Calculated properties

formula, space group, case, theory, remark, result
bare Mo(110) versus amorphous Si₃N₄ with 4.3 NH₂ and 4.3 NH per nm², -, "initial uptake of bis(ethylbenzene)molybdenum after the inhibitor pyridine (100 Pa; a full layer wherever it stays), precursor supplied at 10 Pa", transition-state theory on r2SCAN+rVV10 (no better than guessing on published processes), "this method missed its lab check on sticking probabilities; first steps on ideal surfaces, not a film's selectivity; one patch of a glass that a learned potential made; the slab has a lower form; this approach missed its lab check on selectivity; uptake on Mo(110) may be too high; uptake on Si3N4 is rough", log10 of the Mo(110)/Si₃N₄ uptake rate ratio at 150 °C 0.4; log10 of the Mo(110)/Si₃N₄ uptake rate ratio at 250 °C 0.5; log10 of the Mo(110)/Si₃N₄ uptake rate ratio at 350 °C 0.6
the reaction MoOI2* → MoOI* + I* on Mo(321), -, -, harmonic transition-state theory on RPBE//rev-vdW-DF2, a bond is so stretched that an adsorbate may be little more than its pieces, base-10 logarithm of the forward reaction rate constant in s⁻¹ at 200 °C 11.9; base-10 logarithm of the forward reaction rate constant in s⁻¹ at 300 °C 11.9; base-10 logarithm of the forward reaction rate constant in s⁻¹ at 400 °C 12.0
gaseous XeF4, -, name: xenon tetrafluoride, ωB97X-D3(BJ), -, center-to-ligand Xe-F separation 1.934 Å; min ∠F-Xe-F 90 degrees; largest fluorine–xenon–fluorine bond angle 180 degrees
amorphous InGaZnO4 of low density (5.53 g/cm³), -, "O atom (bonded to 2 Ga; 3.93 Å from the defect) at an O vacancy holding one H (charge -1; as H on metal; the missing O was bonded to 1 In and 2 Zn; nearest metals Zn at 1.2 Å, In at 1.9 Å, Zn at 2.1 Å, Ga at 3.1 Å and Zn at 3.7 Å)", LAK on r2SCAN geometries, "such values missed their lab check; a learned potential made the glass; metals trap two of the electrons, and in HSE06 such forms are almost never as stable as charge +1; includes a lasting rearrangement of the glass; the sign means little, as η is near 1", ¹⁷O QCC (C_Q) 5.17 MHz
scandium monosilicide, Cmcm, -, r2SCAN + defect scattering theory, not checked against measurements; this defect holds the excess only above a site fraction of about 3e-10 at 400 °C, "specific residual resistivity of excess Si present as off-center Si-on-Sc antisite defects, per at.% at low concentration 40.7 μΩ-cm"
gas-phase reaction AlCl2(OEt) → AlCl(OEt) + Cl, -, -, CCSD(T)//PBE0-D3(BJ), not checked against measurements, bond dissociation enthalpy (BDE) at 298 K 486.3 kJ mol⁻¹
pentamolybdenum trisilicide, I4/mcm, "Mo_Si, site of multiplicity 4 and symmetry 422", PBEsol + dilute-defect thermodynamics with r2SCAN vibrations, not checked against measurements, log10 of the equilibrium defect concentration per lattice site at 400 °C in the stoichiometric crystal -16.2; log10 of the equilibrium defect concentration per lattice site at 400 °C with 0.2 at.% excess Mo -9.9; log10 of the equilibrium defect concentration per lattice site at 400 °C with 0.2 at.% excess Si -22.5
"amorphous SiO2 of ordinary density, built by bond switching", -, one Kr atom, PBE0-D3(BJ) on r2SCAN+rVV10 geometries, the same calculation in r2SCAN+rVV10 missed its lab check on average over such films; the glass is a bond-switching model, "activation energy for permeation, from the gas phase to the top of the easiest path through the glass (median of 5 cells) 1.55 eV; median diffusion activation energy ED (5 cells, maximum along the most favourable pathway through the glass, measured from the most stable site) 1.73 eV"
gas-phase dissociative ionization e⁻ + SnMe3(acac) → SnMe3 + acac⁺ (rearranged) + 2 e⁻, -, acac: acetylacetonato, r2SCAN-D4//ωB97X-D3(BJ), not checked against measurements, thermodynamic threshold (T = 0 K) 11.58 eV
fcc Ir, Fm-3m, "Zn migration by the vacancy mechanism, path: the lowest for long-range travel, on Ir's site, paired with a vacancy of Ir", DFT (PBEsol), this method missed its lab check, "ΔP_min, lowest principal value of the transition-state elastic dipole tensor less the orientational average of the ground-state one (P > 0 for expansion) -2.9 eV; ΔP2 (ΔP1 ≤ ΔP2 ≤ ΔP3), principal values of the saddle-point elastic dipole minus the orientation-averaged ground-state dipole, positive = expansive 2.6 eV; max. principal value of the migration dipole tensor, transition state minus orientational average of the ground state (> 0 for expansion) 15.2 eV"
an adlayer of CH3O on Pt(111), -, 1.29 nm² cell, rev-vdW-DF2, -, "coverage-dependent average formation energy per adsorbate, θ = 0.8 nm⁻², relative to CH₄, H₂O and H₂ in the gas phase 1.56 eV; coverage-dependent average formation energy per adsorbate, θ = 3.1 nm⁻², relative to CH₄, H₂O and H₂ in the gas phase 1.57 eV; coverage-dependent average formation energy per adsorbate, θ = 4.7 nm⁻², relative to CH₄, H₂O and H₂ in the gas phase 1.57 eV; coverage-dependent average formation energy per adsorbate, θ = 6.2 nm⁻², relative to CH₄, H₂O and H₂ in the gas phase 1.59 eV; coverage-dependent average formation energy per adsorbate, θ = 7.8 nm⁻², relative to CH₄, H₂O and H₂ in the gas phase 1.65 eV; coverage-dependent average formation energy per adsorbate, θ = 8.6 nm⁻², relative to CH₄, H₂O and H₂ in the gas phase 1.74 eV"
La-doped HfO₂/SiO₂/Si(001), -, Si atom (bonded to 1 O at 1.73 Å and 2 Si at 2.40 Å; 0.0 Å from the defect's centre; 0.2 Å into the Si from the Si/SiO2 interface at the channel's upper face) at a Si dangling bond (backed by two Si and one O) (charge -1; 0.2 Å into the Si from the Si/SiO2 interface at the channel's upper face) in a stack, HSE06 ΔSCF, atoms' shifts narrowly missed their lab check; one small model of the interface; the frozen core made Si's shifts 12% too large in test molecules, Si 2p binding energy minus its mean over interior atoms of the silicon without the defect -0.58 eV
lanthanum- and gadolinium-doped Pca2_1 ZrO₂ with the two dopants on 6.25% and 6.25% of the cation sites respectively and 3.12% of the O sites vacant for charge compensation, -, "0 GPa, Zr₂₈La₂Gd₂O₆₂ quasirandom supercell, single configuration, single domain, 1-axis on the long axis, 3-axis on the polarization vector as defined from cubic fluorite", DFT (PBEsol), not checked against measurements; the polar phase is strongly distorted; functionals disagree widely, "d33,f (clamped film, along c) 3.00 pm/V"
zinc oxide, -, "(Si_Zn + Va_Zn) complex, charge +2, spin 1, about Cs symmetry, nucleus: O with 3 Zn at 1.88 to 1.92 Å, 3.44 Å from the atom with the most spin", HSE06 hybrid DFT, -, smallest-magnitude principal value of the ¹⁷O hyperfine tensor -0.90 MHz; intermediate-magnitude principal value of the ¹⁷O hyperfine tensor -1.79 MHz; ¹⁷O HFC principal value Aii (greatest in magnitude) -11.3 MHz; core contribution to the ¹⁷O Fermi contact term 3.12 MHz
amorphous indium-gallium oxide (1:2 In:Ga), -, "O atom (bonded to 3 Ga; 3.30 Å from the defect) at interstitial H (charge +1; as a hydroxyl; nearest metals Ga at 2.5 Å, Ga at 2.5 Å, Ga at 2.7 Å, Ga at 3.3 Å and Ga at 3.5 Å)", r2SCAN meta-GGA, "not checked against measurements; a learned potential made the glass; without the cell's charged background, about 0.2 eV higher per unit of positive charge; with the core hole its sign may differ", "O 1s XPS binding energy shift (initial-state approximation) referenced to the mean of all O sites in the defect-free film -0.14 eV; initial-state contribution to the O 1s binding energy shift, referenced to the same atom with no defect present 0.03 eV"
substitutional chlorine on the nitrogen sublattice of an unsupported β-ZrNCl monolayer, -, -, dielectric-dependent range-separated hybrid r2SCAN, depends on the cell's size; the same atoms are lower as another defect; such values missed their lab check, "(1+/0) CTL above the VBM 2.96 eV; (1+/0) CTL below the CBM 0.92 eV; Fermi-level position of the +1/0 charge-state transition, with the vacuum level as zero -5.01 eV"
"hydroxylated monoclinic HfO2(-111), with 2.3 terminal OH and 2.3 bridging OH per nm²", -, "C atom (bonded to 3 F and C) of intact adsorbed CF3COOH, coverage 0.76 per nm²", HSE06 ΔSCF on r2SCAN+rVV10 geometries, "its lab check passed, but had no case like this; at best metastable, as a reacted form is lower; a bond of the surface opens", "C 1s core-level binding energy (CLBE, from the surface's pre-adsorption vacuum level, aligned to one measured peak) 297.08 eV"
substitutional N on the O site in amorphous In-Zn-O (In:Zn = 5:1), -, "on a host O site, original nearest neighbours Zn (1.86 Å), Zn (1.98 Å) and In (2.04 Å)", HISS, "a learned potential made the glass; not checked against measurements, and a related check on crystals missed; one site in one model", (1+/1-) CTL below the CBM 0.34 eV; (1+/1-) CTL above the VBM 2.47 eV
bare Si(001)-2×1 surface with one As atom occupying the closest equivalent top-layer position that has no bond to the site, -, "reaction Si2H6(g) → Si2H5* + H* (dissociative adsorption) at the two atoms of one dimer (bare Si and bare Si), cell cross-section 2.36 nm² parallel to the surface", RPBE//r2SCAN+rVV10, not checked against measurements, "energy of adsorption before reaction, with negative values for bound states 0.09 eV; reaction energy relative to the separated reactants -1.68 eV"
"Si(100)-(2×1) with two H per dimer, one on each dimer atom", -, "Si3H8 adsorbed, cell footprint 1.18 nm²", transition-state theory on HSE06-D3(BJ)//r2SCAN+rVV10, not checked against measurements, log10 k_des (k_des in s⁻¹) for desorption of the intact molecule at 150 °C 10.2; log10 k_des (k_des in s⁻¹) for desorption of the intact molecule at 250 °C 11.5; log10 k_des (k_des in s⁻¹) for desorption of the intact molecule at 350 °C 12.4; log10 k_des (k_des in s⁻¹) for desorption of the intact molecule at 450 °C 13.0
amorphous In-Ga-Zn oxide (In:Ga:Zn = 3:1:1), -, "In atom (neighbours O at 2.10, 2.18, 2.21 and 2.21 Å; nearest metal In at 3.06 Å; 1.88 Å from the defect) with the most spin in its sphere at an O vacancy holding one H (charge 0; as H on metal; the missing O was bonded to 3 In; nearest metals In at 1.9 Å, In at 2.1 Å, In at 2.5 Å, Zn at 2.6 Å and In at 3.6 Å)", r2SCAN meta-GGA, not checked against measurements; a learned potential made the glass; this method's Ga and In couplings were 30 to 70% too small in two measured radicals; the isotropic part lacks core polarization; this form is never the stable one in HSE06, ¹¹⁵In Fermi contact hyperfine coupling 2537 MHz; ¹¹⁵In HFCC (smallest-magnitude principal component) 2456 MHz; second-strongest principal hyperfine coupling to the indium-115 nucleus 2457 MHz; ¹¹⁵In hyperfine coupling tensor principal component (largest in magnitude) 2699 MHz
"polar o-phase ZrO₂ (Pca2_1) doped with Sc on 6.25% of cation sites, with 1.56% of the O sites vacant for charge compensation and a further 1.56% vacant uncompensated", -, "zero stress, single Zr₃₀Sc₂O₆₂ SQS, homogeneous polarization switching via the tetragonal phase", DFT-LDA, not checked against measurements, ΔEsw (switching barrier) 33.5 meV per formula unit; end-point energy difference of the switching path (final minus initial) at fixed dopant arrangement 11.5 meV per formula unit; half of the polarisation reversal 2P_s along the c-axis 52.4 μC cm⁻²
bare Si(001)-2×1 surface with one Ge atom occupying the closest equivalent top-layer position that has no bond to the site, -, "reaction AsH3(g) → AsH2* + H* (dissociative adsorption) at the two atoms of one dimer (bare Si and bare Si), cell cross-section 2.36 nm² parallel to the surface", transition-state theory on rev-vdW-DF2//r2SCAN+rVV10, r2SCAN+rVV10 missed its lab check on barriers, "log10 of the number of barrier crossings per second per free site from the gas at 1 Torr, 400 °C 4.1; log10 of the number of barrier crossings per second per free site from the gas at 1 Torr, 600 °C 3.7; log10 of the number of barrier crossings per second per free site from the gas at 1 Torr, 800 °C 3.6; log10 of the number of barrier crossings per second per free site from the gas at 1 Torr, 1000 °C 3.5; log10(k/s⁻¹) from the adsorbed state at 400 °C 9.0; log10(k/s⁻¹) from the adsorbed state at 600 °C 9.8"
gaseous Ru(OH)3⁺, -, cation of: trihydroxoruthenium, ωB97M-V//ωB97X-D3(BJ), -, spin multiplicity of the ground state 3
gas-phase reaction Al(N(CH3)2)2(CH3) → Al(N(CH3)2)(CH3N)(CH3) + CH3, -, -, ωB97M(2)//PBE0-D3(BJ), not checked against measurements, ΔH_rxn at 298 K 367.8 kJ mol⁻¹
Mo(110)/a-SiO₂/Mo(110) stack with 1.8 extra O atoms per nm², -, "Mo atom (bonded to 1 O at 2.29 Å, 8 Mo at 2.52 to 3.15 Å and 1 Si at 2.60 Å; in the electrode's outer plane) in a stack", r2SCAN ΔSCF, "atoms' shifts narrowly missed their lab check; one small model of the interface; the stack has a lower, rebuilt form", "Mo 3d5/2 core-electron binding energy (CEBE) from the Fermi level, with one-line calibration to experiment 227.97 eV; ΔEB(Mo 3d) relative to the mean line inside the electrode -0.10 eV"
the reaction Al(CH3)* → Al* + CH3* on Al/Ni-terminated NiAl(110) precovered with 12.8 Al per nm², -, 0.94 nm² cell, harmonic transition-state theory on rev-vdW-DF2, this method missed its lab check on clean surfaces' barriers, base-10 logarithm of the forward reaction rate constant in s⁻¹ at 200 °C 5.3; base-10 logarithm of the forward reaction rate constant in s⁻¹ at 300 °C 6.5; base-10 logarithm of the forward reaction rate constant in s⁻¹ at 400 °C 7.3
monoclinic β-Ga₂O₃ (C2/m) with 4.17% of the Ga atoms replaced by Ge (1.6×10²¹ cm⁻³), -, "periodic array of neutral dopants, site beside 4 O, at the undoped r2SCAN lattice, site symmetry m", r2SCAN meta-GGA, "not checked against measurements; another form is close in energy, and other methods may prefer it", lattice strain along a if the cell were freed 0.453 %; lattice strain along b if the cell were freed 0.166 %; lattice strain normal to a and b if the cell were freed 0.239 %; solute lattice expansion coefficient (linear strain per solute number density) 1.80 Å³; calculated ΔEg from dopant-induced strain only -0.069 eV
the gas-phase dissociative electron attachment e⁻ + InMe2(NHMe) → InMe2 + NHMe⁻, -, -, r2SCAN-D4//ωB97X-D3(BJ), not checked against measurements, thermodynamic threshold (T = 0 K) 2.43 eV
"second transition state in the aqueous cleavage of the Si-H bond of Si-H at a corner of a ten-atom cage cut from silicon and capped with H, as on a (111) face (a cluster model of silicon) by HF2⁻", -, "3 further explicit waters, etchant at 1 mol/L, associative path; at this point: Si-H breaks and H transfer", B3LYP-D4/C-PCM, -, Si–H_LG distance (LG: leaving group) 1.824 Å; magnitude of the imaginary frequency ν‡ 441 cm⁻¹
an isolated pair of neutral H and Ca atoms, -, "lowest electronic state found, the interaction energy over the bare nuclei's repulsion", scalar-relativistic r2SCAN, not checked against measurements, screening function φ(0.05 Å) 0.715; screening function φ(0.07 Å) 0.641; screening function φ(0.1 Å) 0.549; screening function φ(0.125 Å) 0.486; screening function φ(0.15 Å) 0.436; screening function φ(0.2 Å) 0.361
non-crystalline In–Ga–Zn oxide with [In]:[Ga]:[Zn] = 4:1:1, -, "O atom (bonded to 2 In and 1 Ga; 2.47 Å from the defect) at an O vacancy holding one H (charge +1; as H on metal; the missing O was bonded to 3 In and 1 Ga; nearest metals In at 2.2 Å, In at 2.2 Å, In at 2.3 Å, Ga at 2.4 Å and In at 3.1 Å)", r2SCAN meta-GGA, "not checked against measurements; a learned potential made the glass; without the cell's charged background, about 0.2 eV higher per unit of positive charge; with the core hole its sign may differ", "O 1s XPS binding energy shift (initial-state approximation) referenced to the mean of all O sites in the defect-free film 0.03 eV; initial-state contribution to the O 1s binding energy shift, referenced to the same atom with no defect present 0.27 eV"